Computed values

formula; case; theory; kinetic energy of the AlBr centre-of-mass motion normal to the surface after 280.33 fs [eV]; kinetic energy of the AlBr centre-of-mass motion normal to the surface after 381.62 fs [eV]
clean Al(110) surface after addition of 4.4 Br/nm²; recoil ejection of AlBr from the surface, kick along the outward normal to the group AlBr as a whole, which has 7 Al-Al bonds to the surface and whose Al lies 2.31 Å below the highest atom, 0.90 nm² cell at 0 K, one trajectory after a recoil of 3.15 eV; r²SCAN molecular dynamics; 0.16; 0.12